Simulation summary

## Au5Ni (P4/mmm, no. 123)
DFT-PBEsol results
elastic modulus C33: 195.3 GPa
elastic modulus C44: 50.28 GPa
Poisson's ratio (Voigt–Reuss–Hill average): 0.419
longitudinal wave speed c_L in a polycrystal: 3.490 km/s
transverse acoustic velocity v_T in polycrystalline form: 1.299 km/s
Debye temperature from elastic constants: 174.7 K

## Rb2TeO4 (I4/mmm)
DFT-PBEsol results
elastic modulus C33: 75.41 GPa
elastic modulus C44: 15.92 GPa
Poisson's ratio (Voigt–Reuss–Hill average): 0.250
longitudinal wave speed c_L in a polycrystal: 4.486 km/s
transverse acoustic velocity v_T in polycrystalline form: 2.590 km/s
Debye temperature from elastic constants: 338.1 K

## stannite-type Cu2HgSiTe4
DFT-r2SCAN results
elastic modulus C33: 71.15 GPa
elastic modulus C44: 33.57 GPa
Poisson's ratio (Voigt–Reuss–Hill average): 0.304
longitudinal wave speed c_L in a polycrystal: 3.659 km/s
transverse acoustic velocity v_T in polycrystalline form: 1.942 km/s
Debye temperature from elastic constants: 212.7 K

## Ti4Ru4C3N (I4mm, no. 107)
DFT-PBEsol results
elastic modulus C33: 520.7 GPa
elastic modulus C44: 164.7 GPa
Poisson's ratio (Voigt–Reuss–Hill average): 0.245
longitudinal wave speed c_L in a polycrystal: 7.954 km/s
transverse acoustic velocity v_T in polycrystalline form: 4.622 km/s
Debye temperature from elastic constants: 683.2 K